PdCu4Sb (space group F-43m) by r2SCAN+rVV10 -> volume 13.7 Å^3/atom